Computed values

Within HSE06 ΔSCF on r2SCAN+rVV10 geometries, a surface Ga atom (bonded to 3 O, and to O of the adsorbate; 0.2 Å below the adsorbate-free surface's top heavy atom) beside intact adsorbed hexafluoroacetylacetone (enol) on bare β-Ga2O3(010) (coverage 0.73 per nm²) (remark: its lab check passed, but had no case like this; the surface is metastable, as it has a lower form; at best metastable, as a reacted form is lower; a bond of the surface opens) is found to have a Ga 2p3/2 BE shift from the substrate signal of 0.06 eV.
A surface Ga atom (bonded to 3 N, and to F of the adsorbate; 0.1 Å below the adsorbate-free surface's top heavy atom; Ga-N 1.83 to 1.93 Å, Ga-adsorbate F 2.04 Å) beside intact adsorbed SiF4 on GaN(10-10) (clean surface) (coverage 1.01 per nm²) was studied in PBEsol ΔSCF on r2SCAN+rVV10 geometries (remark: its lab check passed, but had no case like this; partly dissociated, with a bond stretched by over 18%), where its Ga 2p3/2 BE shift from the substrate signal equals 0.55 eV.